| formula | symmetry | system | theory | remark | result |
|---|---|---|---|---|---|
| As2ScB3N6 | No. 156 | - | DFT-LDA | doubtful: it includes the strain energy of another functional's geometry | E_f -0.40 eV/atom |
| Hg2Zn4Se3Te3 | No. 156 | +2.25% shear strain between [11-20] and [0001] | Stillinger-Weber (force field) | - | E(ε) − E(0) 0.865 meV atom⁻¹; shear component of the stress tensor 0.461 GPa |
| Al2S3 (aluminum sulfide) | No. 167 | +3% biaxial strain in the (0001) plane | SevenNet-l3i5 (machine-learned potential) | without LO-TO splitting | ω_max(Γ) 392 1/cm |
| La2YTi3O9 | No. 164 | at 4 GPa | GGA-PBE | - | DOS within ~0.4 eV of E_F 0.410 states/eV per atom |
| MgZn2S3 | No. 31 | - | LAK | - | average electron effective mass 0.25 m₀ |
| MnRu2NiAl4 | No. 65 | - | SevenNet-l3i5 (machine-learned potential) | - | cell volume per atom 13.4 Å³/atom |
| ScIn3B3 | R3m | +1.5% biaxial strain in the (0001) plane | PET-OMat-S (machine-learned potential) | - | E(ε) − E(0) 4.738 meV atom⁻¹; mean biaxial stress (tension positive) 2.334 GPa |
| MoC (molybdenum monocarbide) | No. 156 | - | r2SCAN meta-GGA | doubtful: the average over energy may be far from the value at the Fermi level itself, and can even change the other way | DOS within ~0.4 eV of E_F 0.406 states/eV per atom |
| RuSi2 | Fm-3m | - | GGA-PBE | - | cell volume per atom 15.4 Å³/atom |
| BiSbTe3 | No. 12 | - | PBE+D3(BJ) | - | E_f -0.13 eV/atom |
| K2TaSbO6 | No. 123 | - | revTPSS | doubtful | hole effective mass (harmonic mean over directions) 1.194 m₀ |
| LiIn5Se8 | F-43m | - | r2SCAN meta-GGA | - | cell volume per atom 26.1 Å³/atom |